Q: What does HSE06-D3(BJ)//r2SCAN+rVV10 give for the reaction Ge2H6(g) → Ge2H5* + H* (dissociative adsorption; Ge2H5 goes to the Ge atom and H to the Si atom) at neighbouring atoms of two dimers in one row (bare Si and bare Ge) on clean Si(001)-2x1 (2.36 nm² cell) (remark: not checked against measurements)?
A: The energy of adsorption before reaction, with negative values for bound states is -0.89 eV and the E_rxn (product vs. separated reactants) is -2.22 eV.

Task: estimate the HSE06-D3(BJ)//r2SCAN+rVV10 result for the etch step (*O)SiF3 + COF2(g) → *OCOF + SiF4(g) (COF2 breaking the last Si-O back bond; once the site has reacted with 1 HF) on hydroxylated α-quartz SiO2(0001) (9.7 geminal silanols/nm²) (1.44 nm² cell) (remark: not checked against measurements).
Answer: energy change on adsorption of the intact reactant (negative if bound) -0.21 eV, ΔE (separated reactants → separated products) -0.29 eV and adsorbed product complex energy with respect to the isolated reactants -0.01 eV